DFT results

The (11-20) surface of WC-type NbN in P-6m2 (7.4 Å film) was studied in GGA-PBE, where its D(E) averaged from about 0.2 eV below to about 0.2 eV above E_F equals 0.557 states/eV per atom.